{"compound": "TiNbSiC", "space_group": "P-6m2", "method": "DFT (LDA)", "mean density of states in a window of roughly ±0.2 eV centred on EF [states/eV per atom]": 0.521}
{"compound": "Ni2AgSn", "space_group": "Cmcm", "method": "DFT (r2SCAN)", "mean density of states in a window of roughly ±0.2 eV centred on EF [states/eV per atom]": 0.526}
{"compound": "cobalt aluminum silicide Co2AlSi2", "space_group": "P-3m1, #164", "method": "hybrid DFT (HSE06)", "mean density of states in a window of roughly ±0.2 eV centred on EF [states/eV per atom]": 0.221}
{"compound": "intermetallic Ta2NbIr", "space_group": "Ama2, #40", "method": "DFT (r2SCAN)", "mean density of states in a window of roughly ±0.2 eV centred on EF [states/eV per atom]": 0.444}
{"compound": "LaAg3Ga", "space_group": "I4mm", "method": "optB86b-vdW", "mean density of states in a window of roughly ±0.2 eV centred on EF [states/eV per atom]": 0.702}
{"compound": "Zr2InS4", "space_group": "P2/m", "method": "DFT-PBEsol", "mean density of states in a window of roughly ±0.2 eV centred on EF [states/eV per atom]": 0.328, "Hill shear modulus [GPa]": 21.31, "Young's modulus E in the Hill approximation [GPa]": 53.98, "νH": 0.266, "longitudinal acoustic velocity (polycrystalline average) [km/s]": 4.016, "speed of sound (shear waves, polycrystal) [km/s]": 2.266}
{"compound": "hafnium tin zirconium nitride HfSn3Zr4N2", "space_group": "Fmmm, #69", "method": "r2SCAN+SOC", "mean density of states in a window of roughly ±0.2 eV centred on EF [states/eV per atom]": 0.668}
{"compound": "potassium samarium selenide KSmSe2", "space_group": "R-3m, #166", "system": "at 1.5 GPa", "method": "DFT-PBEsol", "mean density of states in a window of roughly ±0.2 eV centred on EF [states/eV per atom]": 2.272, "⟨vF⟩ [10⁵ m/s]": 0.531, "spin polarization near EF [%]": 99.99, "maximum local spin moment [μB]": 5.294}
{"compound": "intermetallic SrMg4Sc", "space_group": "F-43m, #216", "method": "DFT (r2SCAN)", "mean density of states in a window of roughly ±0.2 eV centred on EF [states/eV per atom]": 0.741}
{"compound": "S2SeTeZr2", "space_group": "P3m1, #156", "method": "SCAN", "mean density of states in a window of roughly ±0.2 eV centred on EF [states/eV per atom]": 0.204}
{"compound": "intermetallic PdNi2Ga", "space_group": "P4/mmm, #123", "method": "MS-PBEl", "mean density of states in a window of roughly ±0.2 eV centred on EF [states/eV per atom]": 0.513, "⟨vF⟩ [10⁵ m/s]": 3.289, "spin polarization near EF [%]": -59.60, "maximum local spin moment [μB]": 0.498}
{"compound": "barium arsenide Ba2As", "space_group": "I4/mmm, #139", "method": "MS-B86bl", "mean density of states in a window of roughly ±0.2 eV centred on EF [states/eV per atom]": 0.546}
{"compound": "lanthanum scandium sulfide LaScS2", "space_group": "P4/mmm, #123", "system": "in the unit cell of LaYS2", "method": "SOGGA11", "mean density of states in a window of roughly ±0.2 eV centred on EF [states/eV per atom]": 0.646, "⟨vF⟩ [10⁵ m/s]": 5.693}
{"compound": "intermetallic Li2Ga", "space_group": "Cmcm, #63", "system": "uniaxially strained by +2% along [010], zero transverse strain", "method": "r2SCAN+SOC", "mean density of states in a window of roughly ±0.2 eV centred on EF [states/eV per atom]": 0.218, "elastic strain energy [meV per atom]": 1.112, "uniaxial stress σ (positive in tension) [GPa]": 1.095}
{"compound": "intermetallic W2RuNi", "space_group": "Pmm2, #25", "system": "uniaxial [001] strain of +2%", "method": "hybrid DFT (HSE06)", "remark": "doubtful: the average over energy may be far from the value at the Fermi level itself, and can even change the other way", "mean density of states in a window of roughly ±0.2 eV centred on EF [states/eV per atom]": 0.657}
{"compound": "MoSe3TeV", "space_group": "P3m1, #156", "system": "in the unit cell of TaMoSe3Te", "method": "vdW-DF2", "mean density of states in a window of roughly ±0.2 eV centred on EF [states/eV per atom]": 0.243, "spin polarization near EF [%]": 27.21, "maximum local spin moment [μB]": 1.143}